First-principles data

| Compound | Case | Theory | Remark | Result |
|---|---|---|---|---|
| amorphous HfO2 surface with an OH density of 6.7 nm⁻² | reaction O-H* + HfCp(OMe)3 → O-Hf(OMe)3* + CpH (HfCp(OMe)3 = (cyclopentadienyl)trimethoxohafnium) at a full inhibitor layer of (dimethylamino)trimethylsilane (bound by SiMe3(NMe2) + H* → SiC3H9* + C2H7N; 2.5 per nm²), at a gas pressure of 10 Pa, in a 1.19 nm² simulation cell | transition-state theory on HSE06-D3(BJ)//r²SCAN+rVV10 | not checked against measurements; one patch of a glass that a learned potential made; with estimated vibrations | log10 of the net rate per site in s⁻¹, ignoring competing reactions (150 °C) -22.9; log10 of the net rate per site in s⁻¹, ignoring competing reactions (250 °C) -19.9; log10 of the net rate per site in s⁻¹, ignoring competing reactions (350 °C) -17.9 |
| hydroxylated wurtzite ZnO(0001), with 5.6 bridging OH per nm² | reaction O-H* + Hf(NMe2)4 → O-Hf(NMe2)3* + HNMe2 (Hf(NMe2)4 = tetrakis(dimethylamido)hafnium) at a full inhibitor layer of (dimethylamino)trimethylsilane (bound by SiMe3(NMe2) + H* → SiC3H9* + C2H7N; 2.8 per nm²), 1.44 nm² cell, gas at 10 Pa | transition-state theory on HSE06-D3(BJ)//r²SCAN+rVV10 | not checked against measurements; the polar slab has an unscreened field; with estimated vibrations | log10 of the rate constant of the reaction from the adsorbed state in s⁻¹ (250 °C) -21.5 |
| amorphous Si3N4 with 4.3 NH2 and 4.3 NH per nm² | reaction [C2H4S2]H* + Ru(EtCp)2 → [C2H4S2]Ru(EtCp)* + EtCpH (Ru(EtCp)2 = bis(ethylcyclopentadienyl)ruthenium) at a full inhibitor layer of 1,2-ethanedithiol (bound by ethanedithiol + NH2* → C2H5S2* + NH3; 3.4 per nm²), less one molecule per cell,, 1.16 nm² cell, gas at 10 Pa | transition-state theory on optB88-vdW//r²SCAN+rVV10 | not checked against measurements; its edge-sharing tetrahedra may be unusually reactive; one patch of a glass that a learned potential made; the reference layer relaxed to a lower form; the slab has a lower form; with estimated vibrations | Arrhenius activation energy of desorption of the gaseous product (250 °C) 2.01 eV; log10 of the rate constant of desorption of the gaseous product in s⁻¹ (250 °C) -0.9 |
| clean TiN(100) | reaction [C3H3N2]* + Ru(tmm)(CO)3 → [C3H3N2]Ru(tmm)(CO)2* + CO (Ru(tmm)(CO)3 = tricarbonyl(trimethylenemethane)ruthenium) at a full inhibitor layer of imidazole (bound by imidazole → C3H3N2* + ½ H2; 3.9 per nm²), at a gas pressure of 10 Pa, in a 1.78 nm² simulation cell | transition-state theory on rev-vdW-DF2//r²SCAN+rVV10 | not checked against measurements; a higher saddle may lie on the way; from a constrained structure, not a true saddle; its electronic state is in doubt; other bonds change too; the top may be a constrained point on the way into the layer; with estimated vibrations | log10 of the reverse rate constant in s⁻¹ (250 °C) 5.6; log10 of the reaction probability per collision (250 °C) -15.6 |
| amorphous SiO2 with 4.1 OH per nm² | reaction O-H* + HfCl4 → O-HfCl3* + HCl at a full inhibitor layer of (dimethylamino)dimethyl(3,3,3-trifluoropropyl)silane (bound by SiMe2(C2H4CF3)(NMe2) + H* → SiC5H10F3* + C2H7N; 2.1 per nm²), 1.45 nm² cell, gas at 10 Pa | transition-state theory on r²SCAN+rVV10 | not checked against measurements; one patch of a glass that a learned potential made; the slab has a lower form; with estimated vibrations | log10 of the net rate per site in s⁻¹, ignoring competing reactions (150 °C) -2.2; log10 of the net rate per site in s⁻¹, ignoring competing reactions (250 °C) -1.9; log10 of the net rate per site in s⁻¹, ignoring competing reactions (350 °C) -1.6 |
| bare Co(0001) | reaction HfCp2Cl2 → Hf(C5H5)2Cl* + Cl* (HfCp2Cl2 = dichlorobis(cyclopentadienyl)hafnium), 0.84 nm² cell | optB88-vdW//r²SCAN+rVV10 | r2SCAN+rVV10 missed its lab check on barriers; a higher saddle may lie on the way; crowded by its periodic images; the adsorbed molecule has a nearly broken bond | activation barrier (from the adsorbed state) 0.12 eV |
| hydroxylated monoclinic ZrO2(-111), with 4.5 bridging OH per nm², carrying the product of O-H* + Mo(NMe2)4 → O-Mo(NMe2)3* + HNMe2 | reaction Mo(NMe2)3* + H2 → MoH(NMe2)2* + HNMe2 (with further changes of bonds), at a gas pressure of 10 Pa, in a 1.33 nm² simulation cell | transition-state theory on r²SCAN+rVV10 | not checked against measurements; a barrierless path may exist; a bond of the adsorbed molecule is much longer than in the gas; a structure isn't fully relaxed; includes a rearrangement of the surface; other bonds change too; the precursor's own reaction is doubtful | log10 of the net rate per site in s⁻¹, ignoring competing reactions (150 °C) -7.0; log10 of the net rate per site in s⁻¹, ignoring competing reactions (250 °C) -5.2; log10 of the net rate per site in s⁻¹, ignoring competing reactions (350 °C) -4.1; log10 of the net rate per site in s⁻¹, ignoring competing reactions (450 °C) -3.2 |
| bare Cu(111) slab | reaction Ru(tmm)(CO)3 → Ru(tmm)(CO)2* + CO* (Ru(tmm)(CO)3 = tricarbonyl(trimethylenemethane)ruthenium) at a full inhibitor layer of 1,2,4-triazole (bound by triazole → C2H2N3* + ½ H2; 5.4 per nm²), surface cell area 1.48 nm² | r²SCAN+rVV10 | not checked against measurements; the inhibitors move aside, over an unknown barrier | reaction energy (from the separated reactants to the adsorbed products) -0.36 eV |
| Si0.5Ge0.5(100), with OH on each dimer's Si and H on its Ge, on alternate sides of the row | tricarbonyl(trimethylenemethane)ruthenium adsorbed on a full inhibitor layer of (dimethylamino)trimethylsilane (bound by SiMe3(NMe2) + H* → SiC3H9* + C2H7N; 3.3 per nm²), less one molecule per cell,, 1.22 nm² cell, gas at 10 Pa | transition-state theory on optB88-vdW//r²SCAN+rVV10 | not checked against measurements; one random arrangement of the alloy; with estimated vibrations | log10 of the equilibrium fractional coverage by the intact molecule, ignoring reactions (250 °C) -7.3 |
| OH-terminated a-WO3 (4.1 OH/nm²) as a model for tungsten native oxide | reaction O-H* + HfCl4 → O-HfCl3* + HCl at a full inhibitor layer of 3-hexyne (bound by hexyne + H* → C6H11*; 2.7 per nm²), less one molecule per cell,, surface cell area 1.46 nm² | optB88-vdW//r²SCAN+rVV10 | not checked against measurements; one patch of a glass that a learned potential made | transition-state energy (relative to the separated reactants) -0.46 eV; activation barrier (from the adsorbed state) 0.61 eV; shift of the transition-state energy by the inhibitor (inhibited less uninhibited surface, each at its best site) 0.32 eV; reaction energy (from the separated reactants to the separated products) -0.17 eV |
| amorphous Al2O3 with 7.2 OH per nm² | bis(2,4-dimethylpentadienyl)ruthenium adsorbed, 2.22 nm² cell | transition-state theory on HSE06-D3(BJ)//r²SCAN+rVV10 | not checked against measurements; one patch of a glass that a learned potential made; the slab has a lower form | Arrhenius activation energy of molecular desorption (250 °C) 1.17 eV; log10 of the rate constant of molecular desorption in s⁻¹ (150 °C) 3.9; log10 of the rate constant of molecular desorption in s⁻¹ (250 °C) 6.6; log10 of the rate constant of molecular desorption in s⁻¹ (350 °C) 8.4; log10 of the rate constant of molecular desorption in s⁻¹ (450 °C) 9.6 |
| bare Ru(0001) | HfCl4 adsorbed on a full inhibitor layer of octylphosphonic acid (bound by OctPO3H2 → PC8H18O3* + ½ H2; 5.7 per nm²), 1.57 nm² cell, gas at 10 Pa | transition-state theory on optB88-vdW//r²SCAN+rVV10 | not checked against measurements; with estimated vibrations | log10 of the equilibrium fractional coverage by the intact molecule, ignoring reactions (250 °C) -8.5 |
| bare W(110) slab | reaction Mo(CO)6 → Mo(CO)5* + CO* at a full inhibitor layer of ethanethiol (bound by EtSH → C2H5S* + ½ H2; 6.1 per nm²), less one molecule per cell,, at a gas pressure of 10 Pa, in a 1.48 nm² simulation cell | transition-state theory on r²SCAN+rVV10 | not checked against measurements; from a constrained structure, not a true saddle; other bonds change too; the inhibitors move aside, over an unknown barrier; the top is only an upper limit; the top may be a constrained point on the way into the layer; with estimated vibrations | log10 of the prefactor of the reaction from the adsorbed state in s⁻¹ (250 °C) 10.4 |
| bare Mo(110) slab | inhibitor layer of hexanethiol (bound by HexSH → C6H13S* + ½ H2), surface cell area 1.54 nm² | RPBE//r²SCAN+rVV10 | r2SCAN+rVV10 missed its lab check on layers' densities and losses | saturation coverage (until sites run out or further molecules gain over 2.0 eV less than the first) 5.9 molecules per nm² |
| bare C54-TiSi2(001) | reaction Ru(C6H6)(chd) → Ru(C6H6)* + chd* (Ru(C6H6)(chd) = (benzene)(1,3-cyclohexadiene)ruthenium), 1.57 nm² cell | r²SCAN+rVV10 | this method missed its lab check on barriers; from a constrained structure, not a true saddle; the slab has a lower form | transition-state energy (relative to the separated reactants) -2.22 eV |
| wurtzite CoO(0001) with 5.7 bridging OH per nm² (a model of native cobalt oxide) | reaction [C4H9O3P]* + Ru(tmm)(CO)3 → [C4H9O3P]Ru(tmm)(CO)2* + CO (Ru(tmm)(CO)3 = tricarbonyl(trimethylenemethane)ruthenium) at a full inhibitor layer of butylphosphonic acid (bound by BuPO3H2 → PC4H10O3* + H*; 2.8 per nm²), less one molecule per cell,, surface cell area 1.40 nm² | r²SCAN+rVV10 | not checked against measurements; an unconfirmed saddle | transition-state energy (relative to the separated reactants) 1.07 eV; activation barrier (from the adsorbed state) 2.04 eV |